## β-Si3N4 (P63/m), P on Si's site next to interstitial O, charge 0, Cs symmetry
PBEsol at r2SCAN's lattice results
oxygen–phosphorus bond distance in the defect center: 1.500 angstrom